Computed values

HISS predicts that the (11-20) surface of NaFeO6I in P312 (5.0 Å film) (remark: doubtful: it includes the strain energy of another functional's geometry) has a surface energy per unit area of 0.8 J/m2. HSE06 hybrid DFT gives a (100)-oriented surface of Rh2Si in Pnma (8.0 Å thick layer) (remark: doubtful: it includes the strain energy of another functional's geometry) a surface energy per unit area of 2.4 J/m2. DFT (PBEsol) gives a (001)-oriented surface of RbBeF3 in P212121 (6.3 Å thick layer) a surface energy per unit area of 0.1 J/m2. HSE06 hybrid DFT gives the (10-11) surface of Ag2Cu3 in R-3m (9.4 Å film) (remark: doubtful: it includes the strain energy of another functional's geometry) a surface energy per unit area of 1.0 J/m2. r2SCAN meta-GGA predicts that a (11-20)-oriented surface of ScPdGa in P-6m2 (13.1 Å thick layer) has a surface energy per unit area of 1.6 J/m2. HSE06 hybrid DFT gives a (111)-oriented surface of Ti3Te in Pm-3m (7.1 Å thick layer) (remark: doubtful: it includes the strain energy of another functional's geometry) a surface energy per unit area of 1.5 J/m2. MACE-MPA-0 (machine-learned potential) predicts that the (001) surface of Rh4InSe8 in F-43m (15.8 Å film) has a surface energy per unit area of 0.4 J/m2. PET-MAD-S 1.6+D3(BJ) (machine-learned potential) predicts that a (110)-oriented surface of MgCd2Te3 in Cmc21 (13.5 Å thick layer) has a surface energy per unit area of 0.4 J/m2. SOGGA gives a (010)-oriented surface of CaBi2O4 in C2/m (8.8 Å thick layer) (remark: doubtful: it includes the strain energy of another functional's geometry) a surface energy per unit area of 0.9 J/m2. OFR2 gives a (0001)-oriented surface of AuAg in P-3m1 (9.5 Å thick layer) (remark: doubtful: it includes the strain energy of another functional's geometry) a surface energy per unit area of 0.8 J/m2. r2SCAN+SOC predicts that a (101)-oriented surface of MgSc5Pt4 in P4/mmm (9.8 Å thick layer) (remark: doubtful: it includes the strain energy of another functional's geometry) has a surface energy per unit area of 1.7 J/m2. HSE06 hybrid DFT predicts that a (010)-oriented surface of Ca3Cu4Si2 in C2/m (4.0 Å thick layer) (remark: doubtful: it includes the strain energy of another functional's geometry) has a surface energy per unit area of 1.0 J/m2. WC gives a (100)-oriented surface of Ni2MnGa in I4/mmm (3.7 Å thick layer) (remark: doubtful: it includes the strain energy of another functional's geometry) a surface energy per unit area of 2.2 J/m2. DFT (PBEsol) predicts that the (100) surface of YNi2Al2 in I4/mmm (3.9 Å film) has a surface energy per unit area of 1.7 J/m2. HISS predicts that the (110) surface of Fe2Al in I41/amd (5.0 Å film) (remark: doubtful: it includes the strain energy of another functional's geometry) has a surface energy per unit area of 1.8 J/m2. DFT (PBEsol) gives a (100)-oriented surface of Sc5Bi4Te in I4/m (9.3 Å thick layer) a surface energy per unit area of 0.8 J/m2.